First-principles data

Zn, (10-10) surface slab, about 12 Å thick, with Ga for the outermost Zn by GGA-PBE → work function 3.92 eV